DFT results

We ran BLYP on In2STe2 (space group Imm2) and found that its energy of formation is -0.48 eV per atom.

When Ni2SnSb (space group Amm2) is calculated with LDA (remark: doubtful), the density of states within about 0.4 eV of the Fermi level is 0.492 states/eV per atom.

When BI3 (boron iodide) (space group P63/m) (at 4 GPa) is calculated with HSE06+BSE, the binding energy of the lowest direct exciton is 0.660 eV.

When Rh3Ni (space group P63/mmc) (at 8 GPa) is calculated with SCAN, the net moment is 0.71 μB per atom.

When zincblende aluminium phosphide (space group F-43m) is calculated with r2SCAN, the mean electronic relative permittivity is 7.324, the long-wavelength refractive index (mean over directions) is 2.706 and the birefringence (extraordinary less ordinary index) is 0.000. Measurements on it find an electronic permittivity of 7.54 and a refractive index of 3.03 (near the band gap wavelength).

We ran r2SCAN on AuAgSn4 (space group I-4m2) and found that its density of states within about 0.2 eV of the Fermi level is 0.449 states/eV per atom.

When PdGa5 (space group I4/mcm) (+6.75% shear strain between [110] and [001]) is calculated with PBEsol, the density of states within about 0.4 eV of the Fermi level is 0.275 states/eV per atom, the energy relative to the unstrained cell is 8.054 meV/atom and the shear stress is 2.329 GPa.

We ran r2SCAN on Ag5Au2 (space group C2/m) (biaxially strained by +2% in the (100) plane) and found that its lattice constant a is 4.931 Å, its lattice constant b is 2.972 Å, its lattice constant c is 16.97 Å, its density is 12.56 g/cm³, its mean distance to the nearest neighbour is 2.879 Å and its shortest distance from Au to its first shell of neighbours is 2.879 Å.

When UGa2 (space group P6/mmm) is calculated with PBEsol+SOC (remark: doubtful: the cell's symmetry or starting geometry may have kept it from a lower structure), the net moment is 0.61 μB per atom. When UGa2 (P6/mmm) is measured, the saturation moment per atom is 0.903 μB (hexagonal, single crystal, 4.2 K, easy direction).

When LiAg6Al (space group P4/mmm) is calculated with WC (remark: doubtful), the density of states within about 0.2 eV of the Fermi level is 0.240 states/eV per atom.

We ran rMS-RPBEl on InB2NSb2 (space group P3m1) and found that its density of states within about 0.2 eV of the Fermi level is 0.082 states/eV per atom.

When Ni3Fe (space group Pmmn) (biaxially strained by -2% in the (001) plane) is calculated with PBEsol, the spin polarisation near the Fermi level is -57.81 %, the largest spin moment on one atom is 2.676 μB, the energy relative to the unstrained cell is 10.50 meV/atom and the mean in-plane stress, positive in tension is -8.545 GPa. Experiment gives unstrained Ni3Fe (Cu3Au type (L1_2), Pm-3m) an ordered moment of 2.97 μB (for Fe, 298 K, neutron diffraction and magnetization).

We ran PET-MAD-S 1.6 (machine-learned potential) on SrAu4As4 (space group I4/m) (remark: without LO-TO splitting) and found that its top optical phonon is 211 cm⁻¹.

We ran mBEEF on AgPt7 (space group R-3m) (remark: doubtful: it includes the strain energy of another functional's geometry) and found that its energy of formation is 0.03 eV per atom.

We ran LDA on Ag7Ga (space group Pmmm) and found that its theoretical band gap is 0.00 eV.

When Sc2AgCu2 (space group I4/mmm) is calculated with PBEsol, the bulk modulus is 103 GPa.

When CsLaPb2O6 (space group P4/mmm) is calculated with SevenNet-0 (machine-learned potential) (remark: without LO-TO splitting), the top optical phonon is 534 cm⁻¹.

When Cd3MgSSe3 (space group P3m1) is calculated with PET-MAD-S 1.6 (machine-learned potential), the elastic constant C44 is 14.65 GPa, the Poisson's ratio (Hill average) is 0.351, the longitudinal speed of sound in a polycrystal is 3.904 km/s, the transverse speed of sound in a polycrystal is 1.872 km/s and the elastic Debye temperature is 208.2 K.

When ordered Zr0.75Ti0.25Se2 (space group P-43m) is calculated with PBEsol, the theoretical band gap is 0.25 eV.

When Fe5Ir (space group Amm2) is calculated with r2SCAN (remark: doubtful: it includes the strain energy of another functional's geometry), the energy of formation is 0.38 eV per atom.

When Cd7S3Te4 (space group R3m) is calculated with PBEsol, the energy of formation is -0.43 eV per atom.

When WSiC2 (space group P63mc) is calculated with PET-OMAD-S (machine-learned potential), the lowest optical phonon at the zone centre (negative if imaginary) is 54.42 cm⁻¹.

When CoNiAgAl3 (space group I4/mmm) (I4/mmm ordering, 80% unlike pairs) is calculated with PBEsol, the density of states within about 0.4 eV of the Fermi level is 0.487 states/eV per atom and the energy relative to the I4/mmm order with 100% unlike pairs is -4.935 meV/atom.

We ran PBEsol on NdMgPO (space group R-3m) (+1.6% biaxial strain in the (11-20) plane) and found that its net moment is 0.75 μB per atom.